Simulation summary

Calculations on CHOH adsorbed on Mo(110) precovered with 2.7 CH2CHCH2 per nm² (1.12 nm² cell) with RPBE//rev-vdW-DF2 (remark: the same calculation in rev-vdW-DF2 missed its lab check on clean surfaces; an adsorbed state may be short-lived) yield a formation energy relative to CH4(g), H2O(g) and H2(g) of 1.98 eV and an adsorption energy difference from the bare surface (positive if weaker) of 0.23 eV.

Calculations on the cyclic adsorbate cyclo[BBB] on an Ir(211) slab with rev-vdW-DF2 (remark: this method missed its lab check; some starts fell apart, so it may be short-lived) yield a formation energy (reference species: BH3(g), H2(g)) of -3.88 eV.

With hybrid DFT (HSE06), we obtain for the F_O defect in amorphous InGaZnO4 with a low mass density of 4.75 g cm⁻³ (at an O site originally bonded to Ga at 1.86 Å, Zn at 1.96 Å, Zn at 2.00 Å, Zn at 2.07 Å, Fermi level at the conduction band minimum, against ½F2 and ½O2) (remark: a learned potential made the glass; not checked against measurements; one site in one model) a formation energy of the defect in the +1 charge state of -0.20 eV and a formation energy of the defect in the -1 charge state of 0.62 eV.

With rev-vdW-DF2, we obtain for the cyclic adsorbate cyclo[C(C)CHCHC(CC)CHCH] on a Ru(0001) slab (remark: this method missed its lab check) a formation energy (reference species: CH4(g), H2(g)) of 8.95 eV.

Calculations on Rh(cyclo[CH2CH2CHCHCH2CHCHCH])(EtCp) adsorbed on Rh(111) with r²SCAN+rVV10//rev-vdW-DF2 (remark: the same calculation in rev-vdW-DF2 missed its lab check; the slab's lower magnetic state isn't used) yield an E_f [reference phases: Rh(s), CH4(g), H2(g)] of 13.41 eV.